DFT results

When heavily doped β-Ga2O3 (C2/m) in which Nb occupies 2.5% of the Ga positions (N_Nb = 9.5×10²⁰ cm⁻³) (periodic array of neutral dopants, site beside 6 O, at the undoped r2SCAN lattice, site symmetry m, no spin-orbit coupling) is calculated with LAK on r2SCAN geometries (remark: not checked against measurements; dopant states pin the Fermi level, so the carrier count is an estimate), the computed mean energy of the majority-spin Nb d level in the gap (above the valence band edge) is 3.07 eV, the computed bottom of the majority-spin Nb d level in the gap (above the valence band edge) is 3.06 eV, the computed top of the majority-spin Nb d level in the gap (above the valence band edge) is 3.07 eV, the filling of the majority-spin Nb d level in the gap is 100 % and the share on Nb of the majority-spin Nb d level in the gap is 80 %.